DFT results

- Si(100)-p(2×2) (clean, buckled dimers), C atom (bonded to H and 2 C; one of 3 alike) of intact adsorbed aniline, adsorbate coverage of 0.85 per nm²: HSE06 ΔSCF on r2SCAN+rVV10 geometries (remark: not checked against measurements; less sure, as electrons probably drifted into a level that the hole pulls down) core-level C 1s binding-energy shift (relative to C bonded to H and 2 C in gaseous aniline, a mean over 3 such atoms) -0.32 eV
- amorphous HfO2 with 6.7 OH per nm², then modified (added HF: 6.7 per nm²), recoil ejection of H2O from the surface, H₂O kicked as a whole along the outward surface normal, no covalent bonds to the surface, H outermost, 1.19 nm² cell, 0 K: r2SCAN (remark: a learned potential made the glass) mean H-O bond length within the group (before the kick) 0.97 Å, H-F distance at its nearest contact with the surface (before the kick) 1.58 Å, total Bader charge of the group (before the kick) 0.02 e, Bader charge of the kicked H (before the kick) 0.64 e
- N on O's site near the interface of amorphous Al2O3 on amorphous InGaZnO4, 2.6 Å into the amorphous Al2O3 from interface 2, at a site bonded to 2 Al, Fermi level at the VBM of amorphous InGaZnO4, against N2 molecules and O2 molecules: HISS (remark: one site in one model; its depth differs with its charge; not checked against measurements) formation energy (charge +1) 2.97 eV
- SiO₂ (P4₁2₁2, No. 92), low cristobalite, [100] uniaxial tensile loading, transverse and shear stresses relaxed: PBEsol (remark: the structure may change to another form before the highest stress; past the peak, where the crystal may have given way) true tensile stress (at 37.5% tensile strain) 42.7 GPa
- gas-phase reaction MoCp2 + Si(OH)2(OSiH3)2 → MoH(OSi(OH)(OSiH3)2)Cp2, second reactant: a molecular model of a geminal silanol; surface modeled: silica: ωB97X-D3(BJ) Hirshfeld charge on the Mo in the first reactant 0.36 e, H-O distance (reacting bond in the second reactant) 0.96 Å, H-O Mayer bond order (reacting bond in the second reactant) 0.93
- Hf₂Si₂O₅N₂ in non-crystalline form, reaction Si-O + H2 → Si-H + H-O of one molecule with one Si-O bond, at one 1.61 Å bond picked for a low transition state, with the attacked Si bonded to 3 O and 1 N, and the leaving O to 1 Si and 1 Hf at an angle of 97° to the bond, with the molecule beside it, before it reacts: r2SCAN+rVV10 (remark: a learned potential made the glass; other bonds change too) distance from the attacked Si to the leaving O 1.61 Å, distance from the attacked Si to the molecule's attacking H 3.80 Å, distance from the molecule's attacking H to the transferred H 0.77 Å, distance from the leaving O to the transferred H 1.76 Å
- amorphous oxide with a metal composition of In:Ga:Zn = 1:3:2, O atom (bonded to 1 Ga and 3 Zn; 3.95 Å from the defect) at an O vacancy holding one H (charge +1; as H on metal; the missing O was bonded to 2 Ga and 1 Zn; nearest metals Ga at 1.8 Å, Zn at 2.0 Å, Ga at 2.8 Å, Zn at 3.3 Å and Ga at 3.5 Å): LAK on r2SCAN geometries (remark: such values missed their lab check; a learned potential made the glass; includes a lasting rearrangement of the glass) quadrupole coupling C_Q of ¹⁷O -1.78 MHz
- amorphous In-Zn oxide (In:Zn = 1:5), O atom (neighbours Zn at 1.97 Å (which has 5 O), Zn at 2.02 Å (4 O), Zn at 2.05 Å (4 O), Zn at 2.15 Å (5 O)), defect-free, quenched sample 3, 1 eV broadening, energy scale calibrated to ZnO's measured peak: r2SCAN with half a core hole (remark: such values missed their lab check; a learned potential made the glass) onset of the O K-edge absorption (where the cross-section reaches 0.25 Mb) 531.36 eV, centroid of the O K-edge absorption (over 528 to 548 eV) 538.78 eV, peak energy of the O K-edge absorption (1st of 4 peaks) 533.9 eV, peak energy of the O K-edge absorption (2nd of 4 peaks) 536.4 eV, peak energy of the O K-edge absorption (3rd of 4 peaks) 539.1 eV, peak energy of the O K-edge absorption (4th of 4 peaks) 541.3 eV